Computed values

According to r2SCAN+rVV10 with HSE06 band edges, P3121 Te(10-10) on P63/mmc WSe2(0001) has a valence offset (film less substrate) of 0.486 eV and a conduction offset (film less substrate) of -0.518 eV.